[r²SCAN] LaAu3C3 in P-1: average volume per atom = 16.8 A^3/atom
[r²SCAN] ZrTcO4 in I41md: average volume per atom = 12.0 A^3/atom
[r²SCAN+U] orthorhombic Sr2FeAlO5 (strontium iron aluminum oxide) in Ima2: average volume per atom = 13.1 A^3/atom
[r²SCAN] monoclinic Y2TiN2 (yttrium titanium nitride) in Cm: average volume per atom = 15.7 A^3/atom
[r²SCAN+rVV10] orthorhombic TiGaSbO6 in Imm2: average volume per atom = 10.6 A^3/atom
[r²SCAN] hexagonal LiSrP (lithium strontium phosphide) in P-6m2: average volume per atom = 22.5 A^3/atom
[r²SCAN+U] monoclinic AuV3O6 (gold vanadium oxide) in C2/m: average volume per atom = 10.8 A^3/atom
[r²SCAN] orthorhombic Pt2Au2ZrO5 (platinum gold zirconium oxide) in Pmn21: average volume per atom = 13.2 A^3/atom
[r²SCAN] LuSc3O6 in Ibca: average volume per atom = 12.4 A^3/atom
[r²SCAN] monoclinic AuInGa2O6 (gold indium gallium oxide) in Cm: average volume per atom = 12.4 A^3/atom
[r²SCAN+U] monoclinic Fe2O5As in C2/m: average volume per atom = 12.1 A^3/atom
[r²SCAN] orthorhombic WFe5Si (tungsten iron silicide) in Amm2: average volume per atom = 12.1 A^3/atom
[r²SCAN+rVV10] tetragonal NaCu2Se2 (sodium copper selenide) in I4/mmm: average volume per atom = 19.1 A^3/atom
[r²SCAN+rVV10] triclinic Ga3Br5 (gallium bromide) in P1: average volume per atom = 31.8 A^3/atom
[r²SCAN+rVV10] monoclinic Ru2P2S in C2/m: average volume per atom = 14.7 A^3/atom
[r²SCAN] NaAg2Fe5S9 in P21: average volume per atom = 21.6 A^3/atom